DFT results

## a-In-Zn-O (cation ratio In:Zn = 5:1), H atom (neighbours In at 2.07 Å (which has 5 O), In at 2.15 Å (5 O), In at 2.25 Å (4 O); nearest O at 2.60 and 2.69 Å) at an O vacancy with one H 2.5 Å away (charge 0; as H on metal; the missing O was bonded to 3 In and 1 Zn; the metals nearest to the vacant site are In at 2.0 Å, In at 2.4 Å, In at 2.5 Å, In at 2.5 Å and Zn at 3.7 Å)
HSE06 on r2SCAN geometries results
remark: a learned potential made the glass; it may ionize in a larger cell; this form is never the stable one in HSE06
s-orbital spin population in the atom's PAW sphere: 0.017 electrons

## am-Al2O3 with a surface OH concentration of 7.2 per nm², In atom (in C2H6In; bonded to 2 C, and to 2 O of the surface) of the adsorbed product of the step O-H* + InMe3 → O-InMe2* + CH4, coverage 0.90 × 10¹⁴ cm⁻²
r2SCAN ΔSCF on r2SCAN+rVV10 geometries results
remark: its lab check passed, but had no case like this; one small patch, and a learned potential made the glass; the surface is metastable, as it has a lower form; its calibration, in a metal, may not carry over; the product may have lower forms
In 3d5/2 binding energy (referenced to the vacuum level of the adsorbate-free surface, calibrated to one measured line): 450.22 eV

## amorphous In-Ga-Zn oxide (In:Ga:Zn = 1:2:1), O atom (bonded to 1 In, 2 Ga and 1 Zn at 1.85 to 2.33 Å), defect-free, quenched sample 6
LAK on r2SCAN geometries results
remark: such values missed their lab check; a learned potential made the glass
¹⁷O NMR quadrupolar coupling parameter C_Q: 3.86 MHz

## a-Ga-Zn-O (cation ratio Ga:Zn = 1:1), O atom (bonded to 2 Ga and 1 Zn at 1.83 to 2.05 Å), undefected host, quenched structure no. 3
LAK on r2SCAN geometries results
remark: such values missed their lab check; a learned potential made the glass
¹⁷O NMR quadrupolar coupling parameter C_Q: 4.65 MHz

## a-SiO2 surface with an areal OH density of 4.1 × 10¹⁴ cm⁻², reaction (O)2Si(SiCl3)Cl* + H2O → (O)2Si(SiCl3)(OH)* + HCl (co-reactant's ligand exchange; following O-H* + Si2Cl6 → O-Si(SiCl3)Cl2* + HCl and then O-H* + O-Si(SiCl3)Cl2* → (O)2Si(SiCl3)Cl* + HCl; the grafted Si is bonded to two O of the surface; SiCl3 = trichlorosilyl), in-plane supercell area of 1.45 nm²
rev-vdW-DF2//r2SCAN+rVV10 results
remark: r2SCAN+rVV10 missed its lab check on barriers; a higher saddle may lie on the way; one patch of a glass that a learned potential made
intrinsic activation energy (adsorbed state to transition state): 0.72 eV
relative energy of the TS (separated reactants = 0): 0.21 eV
reverse barrier from the adsorbed products: 0.71 eV

## germanium, Ni substitutional, uncharged
r2SCAN results
remark: rough, as its electronic state depends on the k-points
smallest eigenvalue of the on-site force-constant matrix of Ni: 9.5 eV/Å²
intermediate principal value of the onsite force-constant tensor Φii of the nickel atom: 9.5 eV/Å²
on-site force constant of Ni along the stiffest direction: 14.1 eV/Å²

## polar Pca2₁ HfO2 with cation-site fractions of 6.25% Sr and 6.25% W, 0 GPa, Hf28Sr2W2O64 quasirandom supercell, single configuration, single domain, 1-axis on the long axis, 3-axis on the polarization vector as defined from cubic fluorite
r2SCAN results
remark: not checked against measurements
d33 piezoelectric coefficient: -2.0 pm/V
d31 piezoelectric coefficient: -7.8 pm/V
d32 piezoelectric coefficient: -1.4 pm/V
d15 piezoelectric coefficient: -4.7 pm/V
d24 piezoelectric coefficient: 7.2 pm/V
effective piezoelectric coefficient d33,f of a clamped film along c: -4.36 pm/V

## bare GaAs(110), surface Ga atom (bonded to 3 As, and to O of the adsorbate; 0.5 Å below the adsorbate-free surface's top heavy atom) beside reacted H2O2 (split into H2O (on Ga) and O (on As and Ga)), coverage 0.74 per nm²
r2SCAN ΔSCF on r2SCAN+rVV10 geometries results
remark: its lab check passed, but had no case like this; its calibration, in a metal, may not carry over; other products may be lower
Ga 2p3/2 binding energy (referenced to the vacuum level of the adsorbate-free surface, calibrated to one measured line): 1121.92 eV